interstitial H near the interface of nitrided SiO2 on Si0.75Ge0.25(110) strained to Si, 0.5 Å into the amorphous SiO2 from interface 1, bonded to 1 N at charge +1, bonded to 1 Si at charge -1, Fermi level at the VBM of Si0.75Ge0.25, against H2 molecules by HISS (remark: one site in one model; the H stays a proton, with its electrons on the stack's own atoms; not checked against measurements) → E^f (q = 0) 1.27 eV
bare α-Al2O3(0001), reaction Ta(NMe2)5 → Ta(NMe2)4* + NMe2* (dissociative adsorption), 1.37 nm² supercell by rev-vdW-DF2//r²SCAN+rVV10 (remark: not checked against measurements) → reactant E_ad (negative for exothermic adsorption) -2.43 eV, final-state energy referenced to the separated reactants -3.71 eV, reaction energy from the separated reactants to the product, at the best site found -3.92 eV
reaction Al(CH3CH(CH2)CH3)(CH3)* → Al(CH3)* + CH3CH(CH2)CH3* on Al-terminated D023-ZrAl3(110) by optB88-vdW//rev-vdW-DF2 (remark: this method puts whole depositions too far uphill) → ΔE of reaction with adsorbates at infinite separation -0.14 eV
SiH3CH3 adsorbed on Si-terminated CoSi2(111) precovered with 2.7 Me-amd per nm², 1.49 nm² cell, Me-amd: N,N'-dimethylacetamidinate by RPBE//rev-vdW-DF2 (remark: the same calculation in rev-vdW-DF2 missed its lab check on clean surfaces; the layer rearranges into a lower form than its reference; the layer has a lower arrangement that the search missed; the clean surface's cell may differ in width) → change in E_ads with respect to the pristine surface (positive = less strongly bound) 0.08 eV